{"formula": "BaYCo2O5", "sg": "P4/mmm", "case": "spins alternating (001) planes", "xc": "PBEsol+SOC", "magnetization M [Bohr magnetons per atom]": 0.00}